Calculations on the (100) InPtMg surface (I4mm) (8.7 Å film) with DFT (LDA) (remark: doubtful: it includes the strain energy of another functional's geometry) yield a γ_surf of 1.37 J/m^2.

With hybrid DFT (HSE06), we obtain for the (101) InAu2 surface (I4/mcm) (9.1 Å film) a DOS within ~0.2 eV of EF of 0.290 states/eV per atom.

Calculations on Sr2Mg2SiSn (P21/m) with hybrid DFT (HSE06) yield an enthalpy of formation of -0.52 eV per atom.

With MACE-MPA-0 (machine-learned potential), we obtain for CaRh2GaGe (I4mm) (remark: without LO-TO splitting) a highest optical phonon frequency at Γ of 223 cm⁻¹.

With DFT-PBEsol, we obtain for CuScSrSeTe2 (Cmcm) a theoretical minimum vertical band gap of 0.495 eV.

Calculations on Sn2Pd3Sc2 (R3m) with hybrid DFT (HSE06) yield a DOS within ~0.4 eV of EF of 0.476 states/eV per atom.

Calculations on a substitutional gold impurity at the arsenic site in niobium arsenide (I4_1md) (1 in 18) with DFT (r2SCAN) yield a theoretical HOMO-LUMO energy gap ΔEHL of 0.000 eV.

With DFT (r2SCAN), we obtain for a substitutional tin impurity at the bismuth site in BiZnSrF (P4/nmm) (1 in 8) a theoretical HOMO-LUMO energy gap ΔEHL of 0.000 eV.

Calculations on a neutral nickel-on-cobalt antisite in Ni2PdCo (Cm) (36-atom cell, from the pure elements) with SOGGA (remark: doubtful: it includes the strain energy of another functional's geometry) yield an E_f of 0.11 eV.

With vdW-DF-C09, we obtain for Tl2Ca2S2BrCl (Pm) (remark: doubtful: it includes the strain energy of another functional's geometry) a ΔE_mix vs. R3m CaTlSCl and R3m CaTlSBr of 1.168 meV per atom.

Calculations on a neutral magnesium vacancy in Ag3MgBa3 (P-1) (28-atom cell, from the pure elements) with SG4 (remark: doubtful: it includes the strain energy of another functional's geometry) yield an E_f of 0.89 eV.

Calculations on Zn4Ba8N4SbAs2P (Cm) with DFT-PBEsol (remark: doubtful) yield a reciprocal of the direction-averaged inverse hole effective mass of 0.264 mₑ.

With rMS-RPBEl, we obtain for VLuO3 perovskite (remark: doubtful: it includes the strain energy of another functional's geometry) an enthalpy of formation of -2.81 eV per atom.

Calculations on the (100) CoTi surface (Pnma) (13.0 Å film) with optB88-vdW yield a DOS within ~0.2 eV of EF of 0.839 states/eV per atom.

Calculations on neutral boron in an interstitial position in Pd4Y3Mg (P4/mmm) (32-atom cell, from the pure elements) with r2SCAN+SOC (remark: doubtful: it includes the strain energy of another functional's geometry) yield an E_f of 1.16 eV.

With DFT-PBEsol, we obtain for a neutral oxygen vacancy (site 1 of 2) in Ti8Sr7BaO24 (Pm-3m) (40-atom cell) (remark: doubtful: the moment doesn't fit the electron count, so bands are partly filled on this k-mesh) a net spin magnetization integrated over the cell of 1.191 μB and a maximum spin magnetic moment on a single atom of 0.210 μB.